Task: estimate the r2SCAN+U result for FrNiPdF5 in Imma.
Answer: calculated band gap Eg 1.31 eV

Q: What does r2SCAN give for cubic Laves phase CeAl2?
A: The calculated band gap Eg is 0.00 eV.
Experimentally, it has a band gap of 0 eV (a metal, no gap).

Task: estimate the r2SCAN result for RhAg8 in I4/mmm.
Answer: calculated band gap Eg 0.00 eV

Q: What does HSE06 give for Rb3LiTc2O8 in P-3m1?
A: The calculated band gap Eg is 1.73 eV.

Task: estimate the HSE06 result for trigonal K2NaH3 (potassium sodium hydride) in P-3m1, #164.
Answer: calculated band gap Eg 4.47 eV

Task: estimate the HSE06 result for Sr2YAlS5 in Cmc21.
Answer: calculated band gap Eg 3.12 eV

Q: What does r2SCAN give for rhombohedral Ca-Sc-Mg-Pd compound CaScMg2Pd4 in R-3m, #166?
A: The calculated band gap Eg is 0.00 eV.

Task: estimate the r2SCAN result for tetragonal NdTiGe (neodymium titanium germanide) in P4/nmm, #129 (remark: 4f levels left out).
Answer: calculated band gap Eg 0.00 eV

Task: estimate the HSE06 result for CrVMo2O6 in R3.
Answer: calculated band gap Eg 2.05 eV

Task: estimate the HSE06 result for orthorhombic ZnInSb (zinc indium antimonide) in Pnma, #62.
Answer: calculated band gap Eg 0.00 eV

Q: What does HSE06 give for double perovskite Ca2AlTaO6?
A: The calculated band gap Eg is 5.88 eV.

Q: What does HSE06 give for tetragonal Sr4Sn2N (strontium tin nitride) in I4_1/amd, #141?
A: The calculated band gap Eg is 0.00 eV.